Computed values

W (110), bare, reaction EtI → C2H4* + I* + H* (in which further bonds part too; EtI = iodoethane), 1.13 nm² cell, gas at 10 Pa / transition-state theory on rev-vdW-DF2//r2SCAN+rVV10 (remark: this method missed its lab check on sticking probabilities; a structure isn't fully relaxed; other bonds change too) / log10 of the net rate per site in s⁻¹ at 150 °C, ignoring competing reactions 4.3 / log10 of the net rate per site in s⁻¹ at 250 °C, ignoring competing reactions 4.3 / log10 of the net rate per site in s⁻¹ at 350 °C, ignoring competing reactions 4.2 / log10 of the net rate per site in s⁻¹ at 450 °C, ignoring competing reactions 4.2
m-ZrO₂ (010) slab in vacuum (P21/c, 6 cation layers), with 1 × (O replaced by NH) on each face per 27 Å² cell / PBEsol on r2SCAN+rVV10 geometries (remark: not checked against measurements; sensitive to the arrangement of H) / size of the vacuum-level shift from one face to the other 0.00 eV
OH-terminated amorphous Al₂O₃ (7.2 OH nm⁻²), reaction InMe3 → InMe2* + Me* (InMe3 = trimethylindium), 1.11 nm² cell, gas at 10 Pa / transition-state theory on ωB97M-V//r2SCAN+rVV10 (remark: r2SCAN+rVV10 missed its lab check on sticking probabilities; includes a surface proton's move; one patch of a glass that a learned potential made; the slab has a lower form; with estimated vibrations) / log10 k_fwd (k_fwd in s⁻¹, adsorbed reactant) at 250 °C 8.2
OH-terminated amorphous HfO₂ (6.7 OH nm⁻²), 3-hexyne adsorbed, 1.19 nm² cell / r2SCAN+rVV10 (remark: not checked against measurements; one patch of a glass that a learned potential made) / E_ads of the molecule (negative = bound) -0.95 eV
dissociative ionization of gaseous InBr₃(CO) to InBr₃⁺ + CO + 2e⁻ by electron impact / B2GP-PLYP-D3(BJ)//ωB97X-D3(BJ) (remark: not checked against measurements) / 0 K thermochemical threshold energy 10.47 eV
gaseous SiS2⁺, doublet, cation of: silicon disulfide / ωB97X-D3(BJ) / shortest Si–S bond length (central atom to ligand) 1.894 Å / center-to-ligand d_max(Si–S) 1.984 Å / S–Si–S angle 180 deg
wurtzite-type AlN with calcium substituted on 8.33% and hafnium on 8.33% of the cation sites, (0001) film at 0% biaxial strain, one quasi-random Al40Ca4Hf4N48 cell, single domain / DFT (PBEsol) (remark: not checked against measurements) / elastic modulus C11 309 GPa / elastic modulus C12 135 GPa / elastic modulus C13 116 GPa / elastic modulus C33 265 GPa / elastic modulus C44 93 GPa
alpha-quartz SiO₂, substitutional As on the Si site paired with substitutional P on the Si site (AsSi–PSi), charge +1, spin 1/2, about C1 symmetry, nucleus: P with 4 O at 1.52 to 1.54 Å, part of the defect, 3.14 Å from the atom with the most spin / r2SCAN on HSE06 geometries (remark: this charge is never the stable one; the isotropic part lacks core polarization) / isotropic hfcc a(³¹P) -4.89 MHz / dipolar ³¹P hyperfine coupling T (A∥ = A_iso + 2T) 5.57 MHz
a-InGaZnO₄ (cooling rate 270 K/ps), O atom (bonded to 1 In, 1 Ga and 1 Zn; 2.70 Å from the defect) at an O vacancy holding one H (charge +1; as H on metal; the missing O was bonded to 1 In, 1 Ga and 2 Zn; nearest metals Ga at 1.9 Å, Zn at 2.0 Å, In at 2.1 Å, Zn at 2.6 Å and Ga at 3.5 Å) / r2SCAN meta-GGA (remark: such values missed their lab check; a learned potential made the glass) / ¹⁷O quadrupole coupling constant (C_Q) 4.58 MHz / quadrupolar asymmetry 0.86
alpha-Si₃N₄, H interstitial (Hᵢ) / r2SCAN meta-GGA / shortest H–N separation, defect charge +1 1.04 Å
Mo3Si (Pm-3n), interstitial F, most stable site, F next to 1 Si and 3 Mo, F taken from F2 gas / r2SCAN meta-GGA (remark: not checked against measurements) / solution energy without ZPE correction 1.96 eV / dissolution energy including zero-point vibrational energy 2.01 eV
a C vacancy with 4 N in place of 4 Si beside it near the interface of SiO2 on the polar faces of 4H-SiC, 3.8 Å into the 4H-SiC from interface 1, the Si face, (0001), of 4H-SiC against SiO2 / HSE06 hybrid DFT (remark: one site in one model) / total spin magnetisation in charge state +2 0.00 μB
amorphous indium gallium zinc oxide with an atomic ratio of In:Ga:Zn = 3:2:1, O atom (bonded to 3 In and 1 Ga at 1.87 to 2.27 Å), defect-free, quenched sample 1 / LAK on r2SCAN geometries (remark: such values missed their lab check; a learned potential made the glass; the sign means little, as η is near 1) / ¹⁷O quadrupole coupling constant (C_Q) -3.17 MHz
surface reaction CH₃C(C)O_ads → CH₂C(C)O_ads + H_ads on single-crystal Mo(110) / r2SCAN+rVV10//rev-vdW-DF2 (remark: the same calculation in rev-vdW-DF2 missed its lab check) / forward activation barrier from the adsorbed reactant 0.56 eV
gas-phase dissociative ionization e⁻ + SeH(SMe) → Se(SMe) + H⁺ + 2 e⁻ / ωB97M-V//ωB97X-D3(BJ) (remark: not checked against measurements) / 0 K thermochemical threshold energy 16.21 eV
substitutional S at the Mo site in a freestanding 2H-MoS₂ monolayer under a tensile biaxial strain of 4% / r2SCAN+rVV10 (remark: such values missed their lab check) / E(+/0) - E_VBM -0.38 eV / donor ionization energy (+/0) 1.26 eV / ε(+1/0) vs. vacuum -6.28 eV / acceptor ionization energy (0/-) 0.99 eV / E_CBM - E(0/-) -0.11 eV / ε(0/-1) vs. vacuum -4.91 eV
cubic Laves phase LaOs₂, r2SCAN structure / r2SCAN + Boltzmann transport with a constant relaxation time (remark: this method missed its lab check on Hall coefficients for a constant mean free path) / weak-field ordinary Hall coefficient at 295 K 1.93 ×10⁻¹⁰ m³/C
2-atom Pt cluster on TiN(111) terminated by a complete NH layer at the positions of the next N layer, lowest form found, unreacted with the surface / RPBE (remark: the same calculation in r2SCAN+rVV10 missed its lab check; rests on an intact structure that is metastable against reacting with the surface; an idealized termination) / cluster binding energy per atom vs. separated adatoms on the surface (positive = bound) 0.83 eV / reaction energy for cluster(N) → cluster(N−1) + isolated adatom, all adsorbed 1.66 eV / E_form per atom (vs. bulk metal) 2.55 eV / per-atom atomisation energy of the adsorbed cluster into gas-phase atoms, leaving the clean slab 2.27 eV
dissociation of Al(acac)* into Al* and acac* on Ru(101̄5), acac: acetylacetonate / harmonic transition-state theory on rev-vdW-DF2 (remark: this method missed its lab check on barriers; the barrier may be too low, as DFT didn't follow the whole path) / log₁₀ of the forward rate constant k_f (s⁻¹) at 200 °C 0.9 / log₁₀ of the forward rate constant k_f (s⁻¹) at 300 °C 3.0 / log₁₀ of the forward rate constant k_f (s⁻¹) at 400 °C 4.5 / lg(k_rev/s⁻¹) at 300 °C, site-normalised, unit coverages 6.2
parallel bilayer of ZrSe2 on GaSe midway between AbbA BcA and AbbA CaB stacking, sites lettered from the bottom, anions in capitals, strained to a common lattice / HSE06-D3(BJ) on r2SCAN+rVV10 geometries (remark: not checked against measurements) / ΔV (top vacuum − bottom vacuum) -35.8 mV
adlayer of acac on Si-terminated PtSi(011) (axes b < a < c), 1.58 nm² cell, acac: acetylacetonate / RPBE//rev-vdW-DF2 (remark: not checked against measurements) / adsorbate formation energy, averaged over all adsorbates at 0.6/nm², with respect to CH₄(g), H₂O(g) and H₂(g) 5.21 eV / adsorbate formation energy, averaged over all adsorbates at 1.3/nm², with respect to CH₄(g), H₂O(g) and H₂(g) 5.29 eV / adsorbate formation energy, averaged over all adsorbates at 1.9/nm², with respect to CH₄(g), H₂O(g) and H₂(g) 5.36 eV / adsorbate formation energy, averaged over all adsorbates at 3.8/nm², with respect to CH₄(g), H₂O(g) and H₂(g) 5.80 eV / adsorbate formation energy, averaged over all adsorbates at 4.4/nm², with respect to CH₄(g), H₂O(g) and H₂(g) 6.15 eV
Ga-doped 3C-SiC (F-43m) with 3.7% of the Si sites substituted (1.8×10²¹ cm⁻³), periodic array of neutral dopants, at the undoped r2SCAN lattice, no spin-orbit coupling / r2SCAN meta-GGA (remark: not checked against measurements; the Fermi level is uncertain) / Fermi level position below the valence band maximum 0.192 eV / depth of the Fermi level below the CBM 1.830 eV
Ti–O bond cleavage in TiF₃-OTi(OH)₃ (a cluster model of TiO₂) by OH⁻ in aqueous solution, 3 further explicit waters, etchant at 1 mol/L, hydrolysis / r2SCAN-D4/SMD//B3LYP-D4 (remark: this method missed its lab check; the metal has fewer neighbors than in many solids, so may react far more easily than its film; the metal may hold too few waters; ωB97M-V's barriers on metals are below measured ones; forms with a further bridge, which can be much lower, were left out) / ΔG‡(25 °C, largest rise from reactants or any earlier minimum) 43.5 kJ/mol / log10 of the Eyring rate constant per bond (s⁻¹) at 25 °C and 1 M etchant 5.2
Cr–F bond in gas-phase CrF / r2SCAN-D4//ωB97X-D3(BJ) (remark: not checked against measurements) / bond strength (BDE, 0 K) 4.97 eV
antipolar orthorhombic (Pbca) HfO2 with Ca on 3.12% of the cation sites and compensating vacancies on 1.56% of the O sites, clamped to the polar phase's (111) plane at -1% biaxial strain, in its own lowest orientation, one quasi-random Hf31CaO63 cell / r2SCAN+rVV10 (remark: not checked against measurements) / pseudocubic short-axis length 4.986 Å / b_pc (a_pc ≤ b_pc ≤ c_pc) 5.051 Å / maximum pseudocubic lattice parameter 5.212 Å
Ge, substitutional Mg (MgGe), at the measured lattice, charge -2, atom: Ge with 3 Ge at 2.42 to 2.43 Å and 1 Mg at 2.50 Å, 2.5 Å from the defect / PBEsol ΔSCF on r2SCAN geometries (remark: such values missed their lab check; one k-point can split like atoms by about 0.3 eV) / Ge 2p binding energy shift with respect to the pristine bulk -1.04 eV
gas-phase reaction Ru(cyclo[CHCHCHCHN])(EtCp) + C6H5OH → Ru(OC6H5)(EtCp) + cyclo[CHCHCHCHNH], second reactant: a molecular model of a phenolic hydroxyl; surface modeled: an oxidised carbon mask, or a resist / ωB97X-D3(BJ) (remark: the new group bends back onto the metal, which a surface may not allow) / ΔS_rxn at 298 K and 1 bar 0.4 J/(mol K) / reaction zero-point energy change ΔE_ZPE -3.1 kJ/mol
the aqueous cleavage of the Si-N bond of Si(NH2)3-N(SiH3)2 (a cluster model of silicon nitride) by HF with H3O⁺, 3 further explicit waters, etchant at 1 mol/L, its parts already together, associative path / r2SCAN-D4/SMD//B3LYP-D4 (remark: this method missed its lab check) / ΔG of adduct intermediate IM4 with respect to the separate reactants at 25 °C -159.3 kJ/mol / free energy ΔG of the fifth activated complex (2 hydrogen transfers) relative to the separate reactants at 25 °C -84.2 kJ/mol / Gibbs free energy of the fifth intermediate (adduct) relative to the separated reactants at 25 °C -93.2 kJ/mol / Gibbs free energy of TS6 (Si-N bond cleavage) relative to the separated reactants at 25 °C -84.5 kJ/mol / ΔG(separated reactants → product complex) at 25 °C -190.4 kJ/mol
transfer of one CH₃CH(CH₂)CH₃ ligand from adsorbed Al(CH₃CH(CH₂)CH₃)2I to the Al/Sc-terminated Al₃Sc(111) surface to leave adsorbed Al(CH₃CH(CH₂)CH₃)I / rev-vdW-DF2 (remark: this method missed its lab check; an adsorbate has partly split) / forward activation barrier from the adsorbed reactant 0.71 eV
amorphous indium gallium zinc oxide with an atomic ratio of In:Ga:Zn = 1:1:2, O atom (bonded to 2 In, 1 Ga and 1 Zn at 1.85 to 2.30 Å), defect-free, quenched sample 2 / r2SCAN with semicore states (remark: such values missed their lab check; a learned potential made the glass) / ¹⁷O quadrupole coupling constant (C_Q) -2.53 MHz
gas-phase dissociative electron attachment e⁻ + Au(PMe3) → Au⁻ + PMe3 / ωB97M-V//ωB97X-D3(BJ) (remark: not checked against measurements) / 0 K thermochemical threshold energy -0.65 eV
Al(C₂H₅)₂Cl adsorbate on the Al/Ni-terminated NiAl(110) facet / detailed balance with unit sticking on r2SCAN+rVV10//rev-vdW-DF2 (remark: the same calculation in rev-vdW-DF2 missed its lab check on binding energies) / log10(k_des/s⁻¹) at 200 °C 2.6 / log10(k_des/s⁻¹) at 300 °C 5.2 / log10(k_des/s⁻¹) at 400 °C 6.9